Calculated properties

SrSbAsO6 (space group #163) | PBEsol (remark: doubtful) | hole mass (harmonic mean over directions): 4.403 m_e
Na2Ta2Se3S (space group #156), biaxially strained by -2% in the (0001) plane | r²SCAN | volume: 19.0 Å³ per atom
CoPtNi2Si4 (space group I4mm), -1.2% biaxial strain in the (001) plane | HISS | calculated band gap: 0.00 eV
BeZnSnGeP4 (space group #40) | r²SCAN | energy relative to the I-4 order: 31.19 meV/atom
FeGa6Ge2 (space group #189), using the FeAl6Ge2 cell parameters | PBEsol | bulk modulus: 100 GPa
N-Nb2O5 (space group C2/m), -3.6% biaxial strain in the (001) plane | optB88-vdW | mean electron mass: 0.86 electron masses [experimental value: unstrained Nb2O5 (phase not stated): electron mass = 3 m_e (density-of-states)]
cubic Laves phase NbCo2, uniaxially strained by +3% along [001] | LDA | density of states within about 0.2 eV of the Fermi level: 1.536 states/eV per atom | energy relative to the unstrained cell: 9.181 meV/atom | uniaxial stress, positive in tension: 7.947 GPa
inverse perovskite Sr3GeO (space group #62), +1.5% (001) biaxial strain, out-of-plane dimension fixed | HSE06 | calculated band gap: 0.91 eV
scandium monosilicide (ScSi) (space group #62) | PBEsol | density of states within about 0.2 eV of the Fermi level: 0.497 states/eV per atom | shear modulus (Hill average): 79.04 GPa | Young's modulus (Hill average): 190.8 GPa | Poisson's ratio (Hill average): 0.207 | longitudinal speed of sound in a polycrystal: 7.882 km/s | transverse speed of sound in a polycrystal: 4.790 km/s
Cu6Sn (space group R-3m) | PET-OMat-S (machine-learned potential) | elastic constant C11: 201.8 GPa | elastic constant C12: 94.25 GPa | elastic constant C13: 80.32 GPa | elastic constant C33: 173.4 GPa | elastic constant C44: 26.28 GPa
In5SnSb2AsTe (space group #1), +3% (001) biaxial strain, out-of-plane dimension fixed | BEEF-vdW | energy relative to the unstrained cell: 14.10 meV/atom | mean in-plane stress, positive in tension: 1.929 GPa
K2ZrPoO6 (space group #123), 33% unlike-species pairs, P4/mmm ordering | HSE06 | calculated band gap: 0.00 eV